{"formula": "Ta3Be2", "sg": "P4/mbm", "case": "r2SCAN structure", "xc": "HSE06 hybrid DFT", "(ρ₀λ)_a, constant mean free path [×10⁻¹⁶ Ω m²]": 12.1, "ρλ along the c axis at constant λ [×10⁻¹⁶ Ω m²]": 6.81, "resistivity × mean free path (constant MFP, based on direction-averaged conductivity) [×10⁻¹⁶ Ω m²]": 9.61}
{"formula": "Cd3In", "sg": "Pm-3m", "xc": "GGA-PBEsol", "remark": "not checked against measurements; the lattice has imaginary phonons at 295 K in one or more functionals", "ρ₀λ product (constant mean free path approximation) [×10⁻¹⁶ Ω m²]": 8.35}
{"formula": "LaPdCd", "sg": "P-62m", "case": "r2SCAN structure", "xc": "r²SCAN + spin-orbit coupling", "(ρ₀λ)_a, constant mean free path [×10⁻¹⁶ Ω m²]": 24.2, "ρλ along the c axis at constant λ [×10⁻¹⁶ Ω m²]": 12.1, "resistivity × mean free path (constant MFP, based on direction-averaged conductivity) [×10⁻¹⁶ Ω m²]": 18.1}
{"formula": "Ta6Ga5", "sg": "P6_3/mmc", "case": "r2SCAN structure", "xc": "r2SCAN meta-GGA", "(ρ₀λ)_a, constant mean free path [×10⁻¹⁶ Ω m²]": 23.8, "ρλ along the c axis at constant λ [×10⁻¹⁶ Ω m²]": 17.5, "resistivity × mean free path (constant MFP, based on direction-averaged conductivity) [×10⁻¹⁶ Ω m²]": 21.3}
{"formula": "B2 CaTl", "case": "r2SCAN structure", "xc": "r2SCAN meta-GGA", "ρ₀λ product (constant mean free path approximation) [×10⁻¹⁶ Ω m²]": 11.7}
{"formula": "CaPt2Ge2", "sg": "P4/nmm", "xc": "LAK", "remark": "not checked against measurements; the lattice has imaginary phonons at 295 K in one or more functionals", "(ρ₀λ)_a, constant mean free path [×10⁻¹⁶ Ω m²]": 9.80, "ρλ along the c axis at constant λ [×10⁻¹⁶ Ω m²]": 93.2, "product of bulk resistivity and electron mean free path, averaged over current directions, with constant mean free path [×10⁻¹⁶ Ω m²]": 14.0}
{"formula": "NiAs-type LaI", "case": "r2SCAN structure", "xc": "r²SCAN + spin-orbit coupling", "remark": "the structure isn't fully relaxed; without dispersion, so weakly bound layers or chains may lie too far apart", "(ρ₀λ)_a, constant mean free path [×10⁻¹⁶ Ω m²]": 26.5, "ρλ along the c axis at constant λ [×10⁻¹⁶ Ω m²]": 104, "resistivity × mean free path (constant MFP, based on direction-averaged conductivity) [×10⁻¹⁶ Ω m²]": 35.3}
{"formula": "LiBaGe2", "sg": "Pnma", "case": "r2SCAN structure, axes b < a < c", "xc": "LAK", "(ρ₀λ)_a, constant mean free path [×10⁻¹⁶ Ω m²]": 24.1, "(ρ₀λ)_b, constant mean free path [×10⁻¹⁶ Ω m²]": 30.6, "ρλ along the c axis at constant λ [×10⁻¹⁶ Ω m²]": 411, "resistivity × mean free path (constant MFP, based on direction-averaged conductivity) [×10⁻¹⁶ Ω m²]": 39.1}
{"formula": "YZn5", "sg": "P6/mmm", "case": "r2SCAN structure", "xc": "LAK", "(ρ₀λ)_a, constant mean free path [×10⁻¹⁶ Ω m²]": 14.6, "ρλ along the c axis at constant λ [×10⁻¹⁶ Ω m²]": 13.4, "resistivity × mean free path (constant MFP, based on direction-averaged conductivity) [×10⁻¹⁶ Ω m²]": 14.1}
{"formula": "monoclinic Nb6C5", "case": "r2SCAN structure, axes c < a < b", "xc": "LAK", "resistivity × mean free path (constant MFP, based on direction-averaged conductivity) [×10⁻¹⁶ Ω m²]": 16.5}
{"formula": "La4C5Cl2", "sg": "C2/m", "case": "r2SCAN structure, axes b < c < a", "xc": "HSE06 hybrid DFT", "resistivity × mean free path (constant MFP, based on direction-averaged conductivity) [×10⁻¹⁶ Ω m²]": 30.4}
{"formula": "B2 PdCu", "case": "r2SCAN structure", "xc": "r²SCAN + spin-orbit coupling", "ρ₀λ product (constant mean free path approximation) [×10⁻¹⁶ Ω m²]": 10.1}
{"formula": "TaBe3", "sg": "R-3m", "case": "r2SCAN structure", "xc": "r2SCAN meta-GGA", "(ρ₀λ)_a, constant mean free path [×10⁻¹⁶ Ω m²]": 17.3, "ρλ along the c axis at constant λ [×10⁻¹⁶ Ω m²]": 20.8, "resistivity × mean free path (constant MFP, based on direction-averaged conductivity) [×10⁻¹⁶ Ω m²]": 18.3}
{"formula": "ε-TaN", "sg": "P-62m", "case": "r2SCAN structure", "xc": "HSE06 hybrid DFT", "(ρ₀λ)_a, constant mean free path [×10⁻¹⁶ Ω m²]": 36.5, "ρλ along the c axis at constant λ [×10⁻¹⁶ Ω m²]": 43.2, "resistivity × mean free path (constant MFP, based on direction-averaged conductivity) [×10⁻¹⁶ Ω m²]": 38.5}
{"formula": "RhSn2", "sg": "Cmce", "case": "r2SCAN structure, axes b < c < a", "xc": "HSE06 hybrid DFT", "(ρ₀λ)_a, constant mean free path [×10⁻¹⁶ Ω m²]": 71.1, "(ρ₀λ)_b, constant mean free path [×10⁻¹⁶ Ω m²]": 16.2, "ρλ along the c axis at constant λ [×10⁻¹⁶ Ω m²]": 16.1, "resistivity × mean free path (constant MFP, based on direction-averaged conductivity) [×10⁻¹⁶ Ω m²]": 21.8}
{"formula": "RuSb", "sg": "Pnma", "case": "r2SCAN structure, axes b < a < c", "xc": "r²SCAN + spin-orbit coupling", "(ρ₀λ)_a, constant mean free path [×10⁻¹⁶ Ω m²]": 15.8, "(ρ₀λ)_b, constant mean free path [×10⁻¹⁶ Ω m²]": 9.37, "ρλ along the c axis at constant λ [×10⁻¹⁶ Ω m²]": 15.0, "resistivity × mean free path (constant MFP, based on direction-averaged conductivity) [×10⁻¹⁶ Ω m²]": 12.7}
{"formula": "CuAu I", "xc": "LAK", "remark": "not checked against measurements; the lattice has imaginary phonons at 295 K in one or more functionals", "(ρ₀λ)_a, constant mean free path [×10⁻¹⁶ Ω m²]": 7.40, "ρλ along the c axis at constant λ [×10⁻¹⁶ Ω m²]": 8.95, "product of bulk resistivity and electron mean free path, averaged over current directions, with constant mean free path [×10⁻¹⁶ Ω m²]": 7.86}
{"formula": "CaAu2Ge2", "sg": "I4/mmm", "case": "r2SCAN structure", "xc": "GGA-PBEsol", "(ρ₀λ)_a, constant mean free path [×10⁻¹⁶ Ω m²]": 17.6, "ρλ along the c axis at constant λ [×10⁻¹⁶ Ω m²]": 10.1, "resistivity × mean free path (constant MFP, based on direction-averaged conductivity) [×10⁻¹⁶ Ω m²]": 14.1}
{"formula": "MgAgSb", "sg": "F-43m", "case": "r2SCAN structure", "xc": "r²SCAN + spin-orbit coupling", "remark": "without dispersion, so weakly bound layers or chains may lie too far apart", "ρ₀λ product (constant mean free path approximation) [×10⁻¹⁶ Ω m²]": 59.3}
{"formula": "YAlGe", "sg": "Cmcm", "case": "r2SCAN structure, axes a < c < b", "xc": "LAK", "(ρ₀λ)_a, constant mean free path [×10⁻¹⁶ Ω m²]": 14.7, "(ρ₀λ)_b, constant mean free path [×10⁻¹⁶ Ω m²]": 30.6, "ρλ along the c axis at constant λ [×10⁻¹⁶ Ω m²]": 22.8, "resistivity × mean free path (constant MFP, based on direction-averaged conductivity) [×10⁻¹⁶ Ω m²]": 20.8}
{"formula": "Li2AuGa", "sg": "F-43m", "case": "r2SCAN structure", "xc": "r²SCAN + spin-orbit coupling", "ρ₀λ product (constant mean free path approximation) [×10⁻¹⁶ Ω m²]": 9.15}
{"formula": "AgSbTe2", "sg": "P4/mmm", "case": "r2SCAN structure", "xc": "r2SCAN meta-GGA", "remark": "without dispersion, so weakly bound layers or chains may lie too far apart; the lattice has imaginary phonons at 295 K in one or more functionals", "(ρ₀λ)_a, constant mean free path [×10⁻¹⁶ Ω m²]": 17.6, "ρλ along the c axis at constant λ [×10⁻¹⁶ Ω m²]": 24.3, "resistivity × mean free path (constant MFP, based on direction-averaged conductivity) [×10⁻¹⁶ Ω m²]": 19.3}
{"formula": "Sr5Al9", "sg": "R-3m", "case": "r2SCAN structure", "xc": "LAK", "(ρ₀λ)_a, constant mean free path [×10⁻¹⁶ Ω m²]": 19.7, "ρλ along the c axis at constant λ [×10⁻¹⁶ Ω m²]": 98.7, "resistivity × mean free path (constant MFP, based on direction-averaged conductivity) [×10⁻¹⁶ Ω m²]": 26.8}
{"formula": "Hg3Tl", "sg": "Pm-3m", "case": "r2SCAN structure", "xc": "HSE06 hybrid DFT", "ρ₀λ product (constant mean free path approximation) [×10⁻¹⁶ Ω m²]": 14.1}